First-principles data

crystal  space group  case  method  remark  work function Φ [eV]
Rh$_3$Mg$_2$Ge$_2$ (10$\bar{1}$1)  R$\bar{3}$m  thickness t = 3.6 Å  PBEsol  -  3.76
GaAgMgCa (110)  F$\bar{4}$3m  thickness t = 7.3 Å  r²SCAN+SOC  -  3.54
ScMg$_4$Se$_5$ (110)  I4/mmm  thickness t = 10.8 Å  r2SCAN  -  2.68
CrRbSe$_2$ (11$\bar{2}$0)  R$\bar{3}$m  thickness t = 3.8 Å  r²SCAN+rVV10  -  3.49
Ru$_2$Cr (100)  Pnma  thickness t = 7.7 Å  r2SCAN  -  4.39
Ca2O2Cl3  C2/m  (010) surface, 10.0 Å film  r2SCAN  -  6.03
AlAuCaSr (010)  Amm2  thickness t = 4.4 Å  BLYP  -  0.94
TaAlN2  P3m1  (11-20) surface, 7.8 Å film  AM05  -  3.29
Sc2PdAg  Fm-3m  (110) surface, 7.0 Å film  rev-vdW-DF2  -  3.70
Al$_2$Ba$_3$GeSi  -  (100)-oriented film, about 11 Å thick, orientation given in the ordered crystal's axes, with cadmium in place of the outermost aluminum  HSE06  -  2.98
Mn$_4$Cr$_3$ (101)  I4/mmm  thickness t = 8.2 Å  v2-sregTM  -  4.35
AuNi$_2$Pt$_3$ (110)  P4/mmm  thickness t = 7.7 Å  r2SCAN  doubtful  5.23
TiVCrMn  F-43m  (110) surface, 8.2 Å film  LDA  -  4.82
Cu$_2$MoTi$_3$ (110)  P4/mmm  thickness t = 8.9 Å  r²SCAN+SOC  -  4.41
CuScY (110)  I4mm  thickness t = 9.4 Å  SOGGA  -  3.06
Cr$_4$Mo$_2$V$_3$ (10$\bar{1}$0)  P$\bar{3}$m1  thickness t = 3.6 Å  r2SCAN  -  4.09
Bi$_4$Y$_5$S (001)  I4/m  thickness t = 6.1 Å  PBEsol  -  3.81
Pb$_6$S$_5$ (110)  C2/m  thickness t = 17.6 Å  HSE03  -  3.04
Ga$_2$ZnPdSc$_4$  -  (11$\bar{2}$0)-oriented film, ~9 Å thick ({110} of the parent cubic lattice)  r2SCAN  -  3.67
Zr2TiMoSe8  C2/m  sheet, 2 layers  rVV10  -  5.37
Sn$_4$AuPt (101)  P4/mmm  thickness t = 3.8 Å  N12  -  3.94
TaVB4  P6/mmm  (11-20) surface, 4.6 Å film  r2SCAN  -  5.30
CrTi2Te4  -  (110) film, about 7 Å thick (on the ordered crystal's own axes)  r2SCAN  doubtful  4.82
MnSb2  Pa-3  (001) surface, 12.9 Å film  BEEF-vdW  -  4.36